bare W(110) surface, surface W atom (bonded to H and 10 W; level with the adsorbate-free surface's top heavy atom; one of 2 alike) beside the adsorbed product of the step NMe2* → MeN=CH2* + H* (earlier: NMe2 is adsorbed alone), surface coverage 0.88 nm⁻² / RPBE ΔSCF on r²SCAN+rVV10 geometries (remark: its lab check passed, but had no case like this; the product may have lower forms) / core-level W 4f7/2 binding energy (from the Fermi level, calibrated to one measured line) 31.20 eV / core-level W 4f7/2 binding-energy shift (relative to the substrate's own line) -0.19 eV